Computed values

β-silicon nitride, nitrogen monovacancy neighboring boron on the silicon site (V_N–B_Si), charge -1, spin 1/2, on the N site with 3 Si at a mean 1.73 Å, about Cs symmetry, nucleus: N with 3 Si at 1.73 to 1.74 Å, 4.3 Å from the atom with the most spin, mean of 2 alike | PBEsol on HSE06 geometries (remark: this charge is never the stable one) | ¹⁴N isotropic hyperfine coupling constant 5.04 MHz | b(¹⁴N) in A∥ = a + 2b 0.18 MHz | CQ(¹⁴N) -2.18 MHz | N↑ − N↓ in the atom's Voronoi cell 0.007 electrons
sinoite (disilicon dinitride oxide), interstitial hydrogen atom neighboring boron on the silicon site (H_i–B_Si), charge -1, spin 1/2, about C1 symmetry, nucleus: N with 3 Si at 1.72 Å, 2.63 Å from the atom with the most spin | PBEsol on HSE06 geometries (remark: this charge is never the stable one) | ¹⁴N isotropic hyperfine coupling constant 4.43 MHz | b(¹⁴N) in A∥ = a + 2b 1.67 MHz | CQ(¹⁴N) -2.10 MHz | N↑ − N↓ in the atom's Voronoi cell 0.029 electrons
α-gallium nitride, interstitial cobalt atom (Co_i), charge +1, spin 1, about C3v symmetry, nucleus: N with 4 Ga at 1.94 to 2.06 Å and 1 Co at 2.13 Å, 2.13 Å from the atom with the most spin, mean of 3 alike | HSE06 | ¹⁴N isotropic hyperfine coupling constant 5.96 MHz | b(¹⁴N) in A∥ = a + 2b 0.87 MHz | CQ(¹⁴N) 0.57 MHz | quadrupolar asymmetry parameter ηQ 0.21 | N↑ − N↓ in the atom's Voronoi cell 0.011 electrons | l = 0 projected spin population in the atom's PAW sphere 0.004 electrons
wurtzite aluminum nitride (#186), nitrogen-on-aluminum antisite (N_Al), charge -1, spin 1/2, about Cs symmetry, nucleus: N with 4 Al at 1.80 to 2.22 Å, 2.7 Å from the atom with the most spin | DD-PBE0 on HSE06 geometries | ¹⁴N isotropic hyperfine coupling constant 2.55 MHz | b(¹⁴N) in A∥ = a + 2b 1.46 MHz | CQ(¹⁴N) -0.44 MHz | N↑ − N↓ in the atom's Voronoi cell 0.023 electrons